Simulation summary

formula  case  method  remark  result
argutite (germanium(IV) oxide)  substitutional C impurity at the O site, with the pure elements as reservoirs  HSE06  not checked against measurements  preferred defect charge q with the electron chemical potential at mid-gap 2 e; defect formation energy of the +4 charge state for EF at the valence band edge -0.04 eV; defect formation energy of the +2 charge state for EF at the valence band edge 3.68 eV
interstitial niobium within the layer of free-standing single-layer 2H-MoS2  -  HSE06  -  favored charge state with the Fermi energy at the gap centre 0.00 e; maximum stable charge state 1 e; lower limit of the stable charge-state range -1 e